Q: What does transition-state theory with Eckart tunneling on r2SCAN-D4//ωB97X-D3(BJ) give for the gas-phase addition reaction of MoO2Cl2 with H2 giving MoH(O)(OH)Cl2 (remark: not checked against measurements; may be far slower at low pressure)?
A: The log10 k at 100 °C (high-pressure limit, k in cm³ molecule⁻¹ s⁻¹) is -34.3, the log10 k at 200 °C (high-pressure limit, k in cm³ molecule⁻¹ s⁻¹) is -29.9, the log10 k at 300 °C (high-pressure limit, k in cm³ molecule⁻¹ s⁻¹) is -26.8 and the log10 k at 400 °C (high-pressure limit, k in cm³ molecule⁻¹ s⁻¹) is -24.6.

Task: estimate the ωB97M-V//ωB97X-D3(BJ) result for the formation of the CrO2(NH2)⁺/Cl⁻ ion pair in electron collisions with free CrO2Cl(NH2) molecules (remark: not checked against measurements).
Answer: minimum energy thermochemically required for the reaction at 0 K 9.05 eV

Q: What does RPBE//rev-vdW-DF2 give for SiH3F on Mo(110) (remark: the same calculation in rev-vdW-DF2 missed its lab check on binding energies)?
A: The harmonic ΔG_ads at 200 °C, 10 Pa is -0.69 eV, the harmonic ΔG_ads at 300 °C, 10 Pa is -0.44 eV and the harmonic ΔG_ads at 400 °C, 10 Pa is -0.19 eV.

Q: What does DFT-r2SCAN give for a Ga atom (neighbours O at 1.86, 1.89, 2.01 and 2.27 Å; nearest metal Zn at 3.00 Å; 1.81 Å from the defect) with the most spin in its sphere at an O vacancy holding one H (charge 0; as H on metal; the missing O was bonded to 2 Ga and 1 Zn; nearest metals Ga at 1.8 Å, Ga at 2.0 Å, Zn at 2.1 Å, Ga at 2.9 Å and Ga at 3.6 Å) in amorphous 1:4:1 indium-gallium-zinc oxide (remark: not checked against measurements; a learned potential made the glass; it may ionize in a larger cell; this method's Ga and In couplings were 30 to 70% too small in two measured radicals; the isotropic part lacks core polarization; this form is never the stable one in HSE06)?
A: The isotropic ⁶⁹Ga hyperfine interaction A_iso is 3810 MHz, the ⁶⁹Ga principal HFCC (smallest in magnitude) is 3746 MHz, the intermediate-magnitude principal value of the ⁶⁹Ga hyperfine tensor is 3748 MHz and the ⁶⁹Ga hyperfine coupling A_zz (largest-magnitude principal value) is 3936 MHz.

Task: estimate the transition-state theory on rev-vdW-DF2//r2SCAN+rVV10 (no better than guessing on published processes) result for the initial uptake of bis(ethylcyclopentadienyl)ruthenium after the inhibitor chlorotrimethylsilane (100 Pa; a layer with a one-molecule gap in each cell wherever it stays) on uncovered Ru(0001) compared with a SiOCH surrogate, methylated amorphous SiO2 carrying 2.8 Si-bound CH3 and 1.4 OH per nm² (precursor pressure at the surface 10 Pa) (remark: this method missed its lab check on sticking probabilities; first steps on ideal surfaces, not a film's selectivity; one patch of a glass that a learned potential made; the limits are for a further step that takes 1 s or no time; the slab may have a lower form; this approach missed its lab check on selectivity; uptake on Ru(0001) may be too high; uptake on SiOCH may be too high).
Answer: lower estimate of log10 of the relative uptake rate, Ru(0001) vs. SiOCH, at T = 150 °C 19.1 and upper estimate of log10 of the uptake rate on Ru(0001) relative to SiOCH at 150 °C 22.0

Task: estimate the PBEsol on r2SCAN geometries result for the neutral point defect V_Si in NiSi (Pnma, #62) (remark: not checked against measurements).
Answer: E_f (bulk Si reference) 2.08 eV

Task: estimate the r2SCAN-D4//ωB97X-D3(BJ) result for the MoF(NH2)⁻ + F dissociation channel of electron attachment to an isolated MoF2(NH2) molecule (remark: not checked against measurements; a ground state's spin is unsure).
Answer: minimum energy thermochemically required for the reaction at 0 K 5.07 eV

Task: estimate the r2SCAN-D4//ωB97X-D3(BJ) result for the gas-phase ligand exchange Ti(N(CH3)2)3Cp + AlH3 → TiH(N(CH3)2)2Cp + AlH2(N(CH3)2) (remark: not checked against measurements; the saddle lies below the separated products; part of the path wasn't followed, so the barrier may be higher).
Answer: relative enthalpy ΔH of the singlet TS at 298 K (separated reactants as zero) -103.0 kJ mol⁻¹